DFT results

compound, symmetry, case, method, remark, surface energy [J/m²]
monoclinic FePd2Ni6(010) slab, No. 12, 3.6 Å thick film, hybrid DFT (HSE06), doubtful: it includes the strain energy of another functional's geometry, 1.6
Ca2NiWO6, P21/c, "(010) surface, 11.0 Å film", DFT (r2SCAN), -, 1.5
PdGaO2, R-3m, "(11-20) surface, 13.2 Å film", DFT (r2SCAN), -, 1.4
trigonal SrZnO2 (strontium zincate), No. 152, "(10-10) surface plane, 6.5 Å thick film", MACE-MPA-0+D3(BJ) (machine-learned potential), -, 1.2
monoclinic LaTiO3 (lanthanum titanium trioxide), No. 12, "(001) surface plane, 17.5 Å thick film", DFT (r2SCAN), -, 1.5
tetragonal NiCu(001) slab, No. 141, 12.2 Å thick film, hybrid DFT (HSE06), doubtful: it includes the strain energy of another functional's geometry, 0.1
rhombohedral Pd3AuSn2Sb6(0001) slab, No. 148, 3.8 Å thick film, DFT (r2SCAN), -, 0.4
tetragonal MoRh3Al2(110) slab, No. 123, 8.1 Å thick film, r2SCAN+rVV10, -, 2.7
Fr4HfTe4, I-42m, "(110) surface, 21.9 Å film", DFT (r2SCAN), -, 0.2
In4GaP4As, I-4m2, "(100) surface, 4.1 Å film", PBEsol+D3, doubtful: it includes the strain energy of another functional's geometry, 0.7
trigonal MgPb2SSe2(11-20) slab, No. 156, 10.2 Å thick film, DFT (r2SCAN), -, 0.4
tetragonal Cd5SeTe4(100) slab, No. 119, 4.5 Å thick film, MACE-MPA-0 (machine-learned potential), -, 0.2
monoclinic CdZn3S3Te(010) slab, No. 8, 9.9 Å thick film, hybrid DFT (HSE06), -, 0.2
B2 neptunium monotelluride(110) slab, -, 7.8 Å thick film, PET-OMat-S (machine-learned potential), -, 0.6
orthorhombic In3Ga2As3Sb2(100) slab, No. 44, 4.3 Å thick film, r2SCAN+D3(BJ)+SOC, doubtful: it includes the strain energy of another functional's geometry, 0.5
rhombohedral Li4SrBi2(11-20) slab, No. 166, 7.2 Å thick film, DFT (r2SCAN), -, 0.7